DFT results

Crystal  Case  Theory  Remark  Result
gaseous TiCl3(OSiH3)⁻  doublet, anion of: trichloro(siloxo)titanium  ωB97X-D3(BJ)  -  highest Hirshfeld spin population on one Cl atom 0.04; Hirshfeld spin population on the siloxo ligand 0.01
gaseous InCl3(py)⁺  doublet, cation of: trichloro(pyridine)indium  ωB97X-D3(BJ)  -  highest Hirshfeld spin population on one Cl atom 0.50; Hirshfeld spin population on the pyridine ligand 0.00
gaseous WCl5(OEt)⁺  doublet, cation of: pentachloro(ethoxo)tungsten  ωB97X-D3(BJ)  the ion is at best metastable  highest Hirshfeld spin population on one Cl atom 0.50; Hirshfeld spin population on the ethoxo ligand 0.00
gaseous AsCl2(SMe)⁻  doublet, anion of: dichloro(methanethiolato)arsine  ωB97X-D3(BJ)  -  highest Hirshfeld spin population on one Cl atom 0.05; Hirshfeld spin population on the methanethiolato ligand 0.15